DFT results

## cubic Al (111) on a cubic NdPt<sub>2</sub> (111) substrate
r2SCAN+rVV10 results
work of separation W<sub>sep</sub>: 3.31 J/m^2
d<sub>min</sub> (film–substrate): 2.48 angstrom
contact potential difference Φ(Al) − Φ(NdPt<sub>2</sub>): 0.0602 eV

## cubic NaBr (100) on a hexagonal CdSe (10-10) substrate
r2SCAN+rVV10 results
work of separation W<sub>sep</sub>: 0.253 J/m^2
d<sub>min</sub> (film–substrate): 2.80 angstrom
potential step due to the interface dipole: -0.785 eV

## I41/amd Sn(100) on Pm-3m ScPd3(100), fit 3
r2SCAN+rVV10 results
work of separation W<sub>sep</sub>: 3.04 J/m^2
d<sub>min</sub> (film–substrate): 2.63 angstrom
contact potential difference Φ(Sn) − Φ(ScPd<sub>3</sub>): -0.551 eV

## Ga (010) bonded to W<sub>2</sub>C (101) (ζ-Fe2N type)
r2SCAN+rVV10 results
work of separation W<sub>sep</sub>: 3.07 J/m^2
film–substrate separation: 1.63 angstrom

## hexagonal Si<sub>3</sub>N<sub>4</sub> (11-20) on an orthorhombic KAuO<sub>2</sub> (011) substrate
r2SCAN+rVV10 results
work of separation W<sub>sep</sub>: 1.68 J/m^2
d<sub>min</sub> (film–substrate): 1.65 angstrom
potential step due to the interface dipole: 3.67 eV

## rhombohedral La<sub>4</sub>Ti<sub>3</sub>O<sub>12</sub> (10-14) on a cubic TlCl (100) substrate
r2SCAN+rVV10 results
work of separation W<sub>sep</sub>: 0.685 J/m^2
d<sub>min</sub> (film–substrate): 2.55 angstrom
potential step due to the interface dipole: 0.325 eV

## hexagonal Re (0001) on an orthorhombic ZnO<sub>2</sub>H<sub>2</sub> (010) substrate
r2SCAN+rVV10 results
remark: this method failed a lab check: work of separation
work of separation W<sub>sep</sub>: 1.59 J/m^2

## hexagonal Sr (10-11) on an orthorhombic SiSe<sub>2</sub> (010) substrate
r2SCAN+rVV10 results
remark: this method failed a lab check: work of separation
work of separation W<sub>sep</sub>: 2.14 J/m^2